Computed values

compound  symmetry  theory  result
CuSbSr  I4_1md, no. 109  r²SCAN+rVV10  density of states at the Fermi energy 0.17 per eV per atom
AlGeHf  Cmcm, no. 63  r²SCAN  elastic modulus c44 58.9 GPa; elastic modulus c55 135 GPa; elastic modulus c66 79.7 GPa